First-principles data

* BaAg₂Sn₂ in I4/mmm: HSE06 hybrid DFT (remark: without LO-TO splitting) highest zone-center phonon 159 cm-1
* YZn₂ in P-62m: HSE06 hybrid DFT lowest optical phonon at the zone centre (negative if imaginary) 91.14 cm⁻¹
* YHfIn₂ in P4/mmm: r2SCAN meta-GGA formation energy -0.3 eV/atom
* Ba₂SnMnO₆ in Fm-3m: r2SCAN meta-GGA (remark: not the ground state) density 6.991 g/cm³, mean distance to the nearest neighbour 2.132 Å, lattice constant a 8.027 Å, mean distance from the Sn site to its 6 nearest neighbours 2.075 Å